amorphous 2:3:1 indium-gallium-zinc oxide, 13 O atoms (those within 4 Å of the defect) at an O vacancy (charge 0; the missing O was bonded to 2 In, 1 Ga and 1 Zn; nearest metals Zn at 1.4 Å, In at 1.8 Å, In at 2.3 Å, Ga at 2.7 Å and Ga at 3.8 Å)
functional: r2SCAN
remark: not checked against measurements; a learned potential made the glass
mean initial-state O 1s binding-energy shift (relative to the same atoms without the defect): -0.09 eV